Calculated properties

dissociation of adsorbed C2H6 into 2 adsorbed CH3 on Ru(0001) by harmonic transition-state theory on RPBE//rev-vdW-DF2 (remark: the reactant is unbound in this method, so this means little) → decadic logarithm of the forward rate coefficient in s⁻¹ at 200 °C -12.8, decadic logarithm of the forward rate coefficient in s⁻¹ at 300 °C -8.6, decadic logarithm of the forward rate coefficient in s⁻¹ at 400 °C -5.6
α-cristobalite SiO2(101) with 4.9 single silanols per nm², reaction O-ZrCl3* + H → O-ZrCl2* + HCl (ligand's removal by a hydrogen atom; following O-H* + ZrCl4 → O-ZrCl3* + HCl; the grafted Zr is bonded to one O and one OH of the surface), 1.63 nm² cell by HSE06-D3(BJ)//r2SCAN+rVV10 (remark: not checked against measurements; no other adsorption site was searched) → E(pre-reaction complex) − E(surface) − E(gas-phase reactant) -0.02 eV
Cu on Zr's site in amorphous Zr61Ni39, mean over sites by r²SCAN (remark: not checked against measurements; a learned potential made the glass; only 2 sites gave a value) → substitutional formation energy referenced to bulk Cu and bulk Zr 0.70 eV
reaction in which aqueous peracetic acid oxidizes the germanium–hydrogen bond of the Ge(SiH3)2F-H cluster model for SiGe, explicit solvation by 3 extra waters, 1 molar etchant, oxidation in more than one elementary step by ωB97M-V/SMD//B3LYP-D4 (remark: this method missed its lab check; B3LYP-D4 and ωB97M-V disagree, so the saddle may be misplaced; probably too high, as this functional overestimates saddles with a long O-O bond; ωB97M-V's barriers for Ge and SiGe are far above those from measured etch rates) → gas-phase electronic contribution to the activation free energy at 25 °C 74.0 kJ/mol, continuum solvation correction ΔΔG_solv to the free-energy barrier at 25 °C 2.7 kJ/mol, ΔZPVE term in ΔG‡ (25 °C) -1.9 kJ/mol, thermal contribution to the activation enthalpy (excluding zero-point energy) at 25 °C 2.4 kJ/mol, −TΔS contribution to ΔG‡ at 25 °C 48.4 kJ/mol